First-principles data

crystal	space group	system	method	result
PtCu6	R-3	using the NiCu6 cell parameters	DFT (r2SCAN)	N(E) within ~0.2 eV of EF 0.280 states/eV per atom; polycrystalline shear modulus in the Voigt-Reuss-Hill approximation 69.52 GPa; polycrystalline Young's modulus (Hill) 190.9 GPa; C11 375.9 GPa; C12 201.7 GPa; C13 174.6 GPa
Sr2CrNbO6	Fm-3m	antiferromagnetic order between adjacent (001) planes	mTASK	largest atomic spin magnetic moment 2.988 μ_B